Simulation summary

Formula	Symmetry	Case	Method	Work function [eV]
Ir4ZnB3	#47	(011) surface plane, top layer Ir, then B, Ir and B	DFT-r2SCAN	4.9
GdZnGa	P63/mmc	(0001) surface, ending in Gd over ZnGa	DFT-r2SCAN	3.0